Calculated properties

| compound | space group | system | method | remark | specific surface energy [J/m^2] |
|---|---|---|---|---|---|
| CaLu3O2N2 | R-3m | (0001) surface | DFT (PBE) | - | 1.07 |
| (111)-oriented orthorhombic SrPdH surface | Cmcm | - | r2SCAN meta-GGA | - | 0.47 |
| (210)-oriented pyrite-type platinum diphosphide surface | - | - | r2SCAN+rVV10 | may be polar | 2.27 |
| (001)-oriented monoclinic LaAg<sub>3</sub>O<sub>6</sub> surface | C2/m | - | r2SCAN+rVV10 | - | 0.47 |
| YOs2Si2 | I4/mmm | (001) surface | r2SCAN+rVV10 | - | 1.96 |
| (103)-oriented tetragonal Ir<sub>2</sub>GaB<sub>2</sub> surface | I4/mmm | - | DFT (PBE) | - | 1.23 |
| (110)-oriented tetragonal V<sub>7</sub>Pt surface | I4/mmm | - | DFT (PBE) | - | 2.81 |
| wurtzite ZnO | P63mc | (21-30) surface | r2SCAN+rVV10 | - | 1.36 |
| (0001)-oriented hexagonal AcMgSi surface | P6<sub>3</sub>/mmc | - | r2SCAN meta-GGA | - | 0.80 |
| B2 YCd | Pm-3m | (211) surface | DFT (PBE) | - | 1.04 |
| (110)-oriented cubic Ni<sub>2</sub>ZrAl surface | Fm-3m | non-spin-polarized | DFT (PBE) | - | 1.62 |
| tetra-auricupride (CuAu) | - | (110) slab | r2SCAN meta-GGA | - | 1.28 |
| (10-10)-oriented hexagonal LiZr<sub>2</sub>Te<sub>3</sub> surface | P6<sub>3</sub>/mmc | - | r2SCAN+rVV10 | - | 0.65 |
| BaCuN | I4/mmm | (110) surface | r2SCAN+rVV10 | - | 0.83 |
| (100)-oriented cubic TiPtIn surface | F-43m | - | r2SCAN+rVV10 | - | 1.56 |
| (001)-oriented tetragonal BaMgSn surface | P4/nmm | - | r2SCAN meta-GGA | - | 0.30 |
| (001)-oriented tetragonal KNi<sub>2</sub>S<sub>2</sub> surface | I4/mmm | - | DFT (PBE) | - | 0.32 |
| (100)-oriented cubic Th<sub>3</sub>Si surface | Pm-3m | different surface termination | DFT (PBE) | - | 1.05 |
| (0001)-oriented hexagonal LiGaGe surface | P6<sub>3</sub>mc | - | DFT (PBE) | - | 0.61 |
| (001)-oriented monoclinic AgBiCl<sub>6</sub> surface | C2 | - | vdW-DF3-opt2 | - | 0.08 |
| ThZr3Bi | I4/mmm | (001) surface | r2SCAN+rVV10 | - | 1.31 |
| (101)-oriented monoclinic K<sub>3</sub>Cu<sub>4</sub>Se<sub>4</sub> surface | P2/m | - | DFT (PBE) | - | 0.23 |
| α-Ta5Si3 | I4/mcm | (112) surface | r2SCAN+rVV10 | - | 2.70 |
| (110)-oriented antiperovskite Ca<sub>3</sub>SbN surface | - | different surface termination | r2SCAN+rVV10 | may be polar | 1.82 |
| (001)-oriented tetragonal NaNi<sub>2</sub>P<sub>2</sub> surface | I4/mmm | non-spin-polarized | DFT (PBE) | - | 0.69 |
| (011)-oriented orthorhombic Ba<sub>2</sub>PtAg surface | Pmn2<sub>1</sub> | - | r2SCAN meta-GGA | - | 0.50 |
| (20-1)-oriented monoclinic MoS<sub>3</sub>Cl surface | C2 | - | r2SCAN+D4 | - | 0.22 |
| (001)-oriented tetragonal Ni<sub>3</sub>Pt<sub>2</sub>Be<sub>2</sub> surface | I4/mmm | non-spin-polarized | DFT (PBE) | - | 1.58 |
| (101)-oriented orthorhombic AcPtSn surface | Pnma | - | r2SCAN+rVV10 | - | 0.94 |
| (110)-oriented monoclinic PdInCl<sub>7</sub> surface | C2/m | - | r2SCAN+rVV10 | - | 0.22 |
| (0001)-oriented hexagonal BaAg<sub>5</sub> surface | P6/mmm | - | DFT (PBE) | - | 0.65 |
| CuAsO4 | C2/c | (11-1) surface | r2SCAN+rVV10 | - | 0.64 |